the gas-phase dissociative electron attachment e⁻ + Rh(acac)(C2H4) → Rh(acac)⁻ + C2H4, acac: acetylacetonato by ωB97M-V//ωB97X-D3(BJ) (remark: not checked against measurements; a ground state's spin is unsure; spin-contaminated) => 0 K thermochemical limit for the reaction 1.20 eV
reaction RuCl2(g) + e⁻ → RuCl⁺(g) + Cl⁻(g) + e⁻ by B2GP-PLYP-D3(BJ)//ωB97X-D3(BJ) (remark: not checked against measurements) => 0 K thermochemical limit for the reaction 8.58 eV
dissociative ionization of gaseous MoO(NH2)2 to MoO(NH2)⁺ + NH2 + 2e⁻ by electron impact by CCSD(T)//ωB97X-D3(BJ) (remark: not checked against measurements; some of this molecule's thresholds have a large triples correction; a ground state's spin is unsure) => 0 K thermochemical limit for the reaction 11.39 eV
gas-phase dissociative ionization e⁻ + Hf(NEt2) → Hf + NEt2⁺ (rearranged) + 2 e⁻ by ωB97M-V//ωB97X-D3(BJ) (remark: not checked against measurements; an atom's spin-orbit lowering may be too small) => 0 K thermochemical limit for the reaction 8.91 eV
electron-induced loss of a singly charged iodine cation from gas-phase LaCl2I leaving neutral LaCl2 and 2 free electrons by r2SCAN-D4//ωB97X-D3(BJ) (remark: not checked against measurements; includes a large, rough spin-orbit shift) => 0 K thermochemical limit for the reaction 14.20 eV
formation of the GeH3⁺/GaCl2⁻ ion pair in electron collisions with free Ga(GeH3)Cl2 molecules by B2GP-PLYP-D3(BJ)//ωB97X-D3(BJ) (remark: not checked against measurements) => 0 K thermochemical limit for the reaction 7.76 eV
electron-impact cracking of FeH(CO)3 gas to Fe(CO)3⁺ + H + 2e⁻ by ωB97M-V//ωB97X-D3(BJ) (remark: not checked against measurements) => 0 K thermochemical limit for the reaction 9.28 eV
the gas-phase dissociative ionization e⁻ + ClF3 → ClF2⁺ + F + 2 e⁻ by B2GP-PLYP-D3(BJ)//ωB97X-D3(BJ) (remark: not checked against measurements) => 0 K thermochemical limit for the reaction 12.72 eV